{"compound": "intermetallic CoPtCu2", "space_group": "Pmmm, no. 47", "method": "EAM (force field)", "softest optical mode frequency at q = 0 (negative if unstable) [cm-1]": 81.00}
{"compound": "MnFe5Ni6", "space_group": "P4/mmm", "method": "MACE-MPA-0 (machine-learned potential)", "softest optical mode frequency at q = 0 (negative if unstable) [cm-1]": 55.73}
{"compound": "W2GeSi3", "space_group": "Cm, no. 8", "method": "PET-MAD-S 1.6 (machine-learned potential)", "softest optical mode frequency at q = 0 (negative if unstable) [cm-1]": 133.1}
{"compound": "ZnGaAlSe4", "space_group": "I-4", "system": "at 2 GPa", "method": "PBEsol", "softest optical mode frequency at q = 0 (negative if unstable) [cm-1]": 78.76, "mean high-frequency relative permittivity": 7.469, "mean long-wavelength refractive index": 2.733, "signed birefringence (n_ε − n_ω)": 0.012}
{"compound": "potassium gold oxide (KAuO2)", "space_group": "P-3m1, no. 164", "method": "MACE-MPA-0 (machine-learned potential)", "softest optical mode frequency at q = 0 (negative if unstable) [cm-1]": -250.5}
{"compound": "GeSiC2", "space_group": "R3m, no. 160", "method": "SevenNet-0 (machine-learned potential)", "softest optical mode frequency at q = 0 (negative if unstable) [cm-1]": 200.8}
{"compound": "indium scandium zinc oxide (InScZnO4)", "space_group": "R3m, no. 160", "method": "SevenNet-l3i5 (machine-learned potential)", "softest optical mode frequency at q = 0 (negative if unstable) [cm-1]": 78.63}
{"compound": "intermetallic AuNiSn2", "space_group": "P-31m, no. 162", "method": "PBE", "softest optical mode frequency at q = 0 (negative if unstable) [cm-1]": 45.03}
{"compound": "D019 Ti3Ga", "space_group": "P63/mmc, no. 194", "system": "ε = +1.5% along [11-20], all other strain components zero", "method": "PBEsol", "softest optical mode frequency at q = 0 (negative if unstable) [cm-1]": 130.0}
{"compound": "lithium beryllium arsenide (LiBeAs)", "space_group": "P4/nmm, no. 129", "method": "LDA", "softest optical mode frequency at q = 0 (negative if unstable) [cm-1]": 115.0}
{"compound": "cadmium mercury zinc telluride (Cd3HgZnTe5)", "space_group": "Cm, no. 8", "method": "r²SCAN", "softest optical mode frequency at q = 0 (negative if unstable) [cm-1]": 22.10}
{"compound": "3R-MoS2", "space_group": "R3m", "system": "at 2 GPa", "method": "PET-OMat-S+D3(BJ) (machine-learned potential)", "softest optical mode frequency at q = 0 (negative if unstable) [cm-1]": 287.1}